crystal	space group	system	functional	remark	result	measured
trigonal MgZnSSe	P3m1	-	GGA-PBEsol	-	atomic volume 22.5 Å³/atom	-
cubic BP	F-43m	constrained to the BAs lattice	HSE	-	calculated energy gap 2.26 eV	unstrained BP (zinc blende, F-43m): band gap = 2.0 eV
monoclinic PbGe3	C2/m	constrained to the SnGe3 lattice	GGA-PBEsol	-	⟨dNN⟩ 2.492 Å; mean Pb-site bond distance (CN = 4) 2.683 Å	-
Sc2TiBiO6	R3	-	GGA-PBEsol	without LO-TO splitting	highest phonon wavenumber at q = 0 (without LO–TO splitting) 619 cm^-1	-
monoclinic MnB3C	P2_1/c	-	GGA-PBE	-	magnetic moment 0.00 Bohr magnetons per atom	-
trigonal Cd4S3Se	P3m1	(0001) plane strained biaxially by -1%	GGA-PBE	-	cell parameter a 4.203 Å; lattice constant c 13.96 Å; crystal density 4.858 g/cm³; ⟨dNN⟩ 2.577 Å; shortest bond length from Se to its first coordination sphere 2.638 Å; maximum first-shell Se–neighbour separation r_max 2.681 Å	-
tetragonal TiTaRu2	P4/mmm	-	GGA-PBEsol	-	near-Fermi-level density of states (DOS, window half-width ≈ 0.2 eV) 0.777 states/eV per atom; Fermi-surface average of vF 3.150 10⁵ m/s	-
Sm3InN	Pm-3m	+0.75% uniaxial strain along [001]	GGA-PBE	-	crystal density 7.638 g/cm³; ⟨dNN⟩ 2.711 Å; shortest bond length from In to its first coordination sphere 3.535 Å; maximum first-shell In–neighbour separation r_max 3.551 Å; mean strain normal to the load axis -0.186 %	-